## Ru substituting for Si at the (114)[1-10] symmetric tilt grain boundary in C11b WSi2, substituting on the most open Si site, one solute atom per 0.82 nm²
r2SCAN results
remark: not checked against measurements; the solute relaxes over 1 Å off that site
segregation energy from substitutional solution in the WSi₂ bulk (negative when the solute is bound): -2.59 eV